Calculated properties

Task: estimate the PET-OMat-S (machine-learned potential) result for the (100) surface plane of MgS2SeZn2 in Imm2, #44 (11.7-Å-thick slab).
Answer: surface energy 0.38 J/m2

Task: estimate the PET-MAD-S 1.6 (machine-learned potential) result for the (110) surface plane of MoRhZr2 in Fm-3m, #225 (4.6-Å-thick slab).
Answer: surface energy 2.21 J/m2